Computed values

GGA-PBEsol gives Cu substituting for Al at the Σ5 (210)[001] symmetric tilt grain boundary in CsCl-type RuAl (one solute atom per 1.19 nm²) (remark: not checked against measurements) a min E_seg vs. substitutional solute in bulk RuAl (E_seg < 0: segregation favored) of -0.53 eV. GGA-PBEsol predicts that Cu substituting for Al at the coincidence interface of RuAl(110) with Si-terminated 3C-SiC(111) (one solute per 1.64 nm² of interface, lattice-matched at 13:20 surface cells with a 16.1° twist, mismatch strain of 0.8% and -1.3% taken up by SiC) (remark: not checked against measurements; an idealized interface, with no sites tried inside the SiC) has a min E_seg vs. substitutional solute in bulk RuAl (E_seg < 0: segregation favored) of -0.85 eV. r2SCAN meta-GGA predicts that P in place of Ru at the RuAl(110) / TaN(0001) (WC-type, Ta-terminated) coincidence interface (solute on an Ru site 3.4 Å from the interface, one per 1.51 nm², 6:10 cell match, 24.7° rotation, TaN strain 1.6% and -0.5%) (remark: not checked against measurements; an idealized interface, with no sites tried inside the TaN; a lower, rearranged form isn't counted) has a segregation energy relative to a substitutional site in bulk RuAl (negative = favorable segregation) of -0.19 eV. GGA-PBEsol gives Al substituting for Ru at the coincidence interface of RuAl(110) with Ti(0001) (one antisite atom per 1.26 nm², matched at 10:18 surface cells, rotated by 5.3°, Ti strained by -2.2% and -4.2%) (remark: not checked against measurements; an idealized interface, with no sites tried inside the Ti; a lower structure may exist; a lower, rearranged form isn't counted) a min E_seg vs. substitutional solute in bulk RuAl (E_seg < 0: segregation favored) of 0.18 eV. r2SCAN meta-GGA predicts that substitutional Al on Ru sites at the RuAl(110)/O-terminated α-quartz SiO2(0001) coincidence interface (one antisite atom per 1.26 nm², 10:6 coincidence of surface cells, 0° rotation, SiO2 strained by 1.1% and -1%) (remark: not checked against measurements; an idealized interface, with no sites tried inside the SiO2; the partner has distorted; the host has moments that may be an artifact; the interface was relaxed in a higher electronic state) has a min E_seg vs. substitutional solute in bulk RuAl (E_seg < 0: segregation favored) of -2.06 eV. r2SCAN meta-GGA gives Si replacing Ru at the coincidence heterointerface of RuAl(110) and the Ti-terminated (111) face of TiN (most open Ru site, solute density 1/1.64 nm⁻², coincidence cell 13:21, twist 11.3°, ε(TiN) = 1.7%, -1.2%) (remark: not checked against measurements; an idealized interface, with no sites tried inside the TiN) a segregation energy relative to a substitutional site in bulk RuAl (negative = favorable segregation) of 0.20 eV.